- AuIn4PtSc6 (I4/mmm): HSE06 hybrid DFT volume per atom 21.3 Å³ per atom
- InSbSeTe2 (C2/m): PET-MAD-S 1.6+D3(BJ) (machine-learned potential) volume per atom 29.9 Å³ per atom